Task: estimate the GAM result for Fe3CoPtNi in Amm2.
Answer: net magnetic moment μ 1.89 μ_B/atom

Q: What does HSEsol give for Ge substituting for Sn in a sheet of SnPtO4 (16.7% Ge)?
A: The calculated largest energy gap near the Fermi level is 3.824 eV and the calculated energy of the lowest unoccupied state relative to the highest occupied state is 3.824 eV.

Task: estimate the TM result for a Mg_Si center (site 1 of 2) in SiO₂ in No. 12 (1 in 12).
Answer: net spin magnetization integrated over the cell 2 Bohr magnetons and highest spin magnetic moment among all atomic sites 0.325 Bohr magnetons

Task: estimate the GGA-PBEsol result for Hf3Au5 in P4/mmm.
Answer: E_f -0.58 eV atom⁻¹

Q: What does GGA-PBEsol give for a Ga_Sn center in Ag₅InSn in No. 123 (1 in 4) (remark: doubtful)?
A: The average DOS within approximately ±0.4 eV of the Fermi level is 0.369 states/eV per atom.

Q: What does HISS give for a two-dimensional structure of W₃Mo₂S₆Se₄ in No. 8 (1 layer)?
A: The calculated Eg (direct) is 2.166 eV and the harmonic mean of the directional hole effective masses is 0.396 m_0.

Q: What does GGA-PBEsol give for RbCdInI₆ in No. 149?
A: The E_f is -0.92 eV atom⁻¹.

Q: What does r2SCAN meta-GGA give for V₃B₂ in No. 63?
A: The mass density is 5.537 g/cm³, the average nearest-neighbour interatomic distance is 2.069 Å, the unit-cell parameter a is 3.002 Å, the cell length b is 9.200 Å, the c is 7.576 Å and the average distance from B to its 6 nearest neighbors is 2.152 Å.
In experiments on V3B2 (P4/mbm), the density is 5.83 g/cm³ (X-ray).